First-principles data

PET-OMAD-S (machine-learned potential) gives In2SbS (P4/mmm) an elastic constant C44 of 20.86 GPa, a Poisson's ratio (Hill average) of 0.294, a longitudinal speed of sound in a polycrystal of 3.869 km/s, a transverse speed of sound in a polycrystal of 2.089 km/s and an elastic Debye temperature of 238.8 K.

HISS predicts that cubic ZnCa₃ (Pm3̄m) (remark: without LO-TO splitting) has a top optical phonon of 214 cm-1.